- pseudocubic Si3P4 in P-43m, (100) surface, ending in Si over 2 P, from the bulk band edges: hybrid DFT (HSE06) electron affinity 4.2 eV
- tolovkite (IrSbS) in P213, (110) surface, ending in S over Ir, from the bulk band edges: hybrid DFT (HSE06) electron affinity 3.5 eV
- KMnHP3O10 in C2/c, (10-1) surface, ending in O (out of PO) over P (out of PO) and 2 O, from the bulk band edges: r2SCAN+U electron affinity 6.7 eV
- (11-20) In4CdP4Se surface in R3m, outermost layer In4CdP4Se, subsurface In4CdP4Se, from the bulk band edges: hybrid DFT (HSE06) electron affinity 4.3 eV